Simulation summary

At the DFT-HSE06 level, a (100)-oriented Al3 As5 B1 Ga1 surface (Imm2) (7.7 Å thick) shows a calculated Eg (direct) of 1.556 eV.
According to DFT-r2SCAN, the neutral H self-interstitial in Fr1 H2 Na1 (P4/nmm) (supercell of 32 atoms) (remark: doubtful: the cell's symmetry or starting geometry may have kept it from a lower structure) has a net magnetic moment of the simulation cell (spin only) of 1 Bohr magnetons and a largest local spin magnetic moment μ_spin of 0.698 Bohr magnetons.